DFT results

compound & system & theory & result \\
\hline
Nb single atom on suspended monolayer h-BN with a single V_N defect & at the saddle point for penetration through the sheet & r2SCAN+rVV10 & deformation energy of the sheet 6.88 eV \\
gas-phase reaction ScCl2(SH) → ScCl2 + SH & - & PBE0-D3(BJ) & Sc-S distance to the leaving ligand in the reactant 2.366 Å; total Wiberg-Mayer bond order to the leaving ligand 1.03; relaxed force constant of the bond that breaks 184 N/m; Bader charge on the leaving ligand in the reactant -0.60 e; electronic dissociation energy to unrelaxed fragments 385 kJ/mol \\